Computed values

Q: What does DFT-r2SCAN give for TiNb10 in C2/m?
A: The bare intraband plasma frequency ħω_p is 5.59 eV, the smallest principal Drude plasma energy ħω_p is 5.50 eV, the energy of the lowest-lying plasmon is 10.57 eV, the LSPR quality factor −ε′/ε″ (λ = 633 nm) is 0.21, the fraction of incident sunlight absorbed by an opaque specimen is 30 % and the VLT (10 nm film) is 24 %.

Q: What does DFT-r2SCAN give for Ti4RuAg in P4/mmm?
A: The bare intraband plasma frequency ħω_p is 3.49 eV, the smallest principal Drude plasma energy ħω_p is 2.42 eV, the energy of the lowest-lying plasmon is 10.82 eV, the fraction of incident sunlight absorbed by an opaque specimen is 41 %, the VLT (10 nm film) is 15 % and the spectral width of the indefinite-permittivity range is 0.00 eV.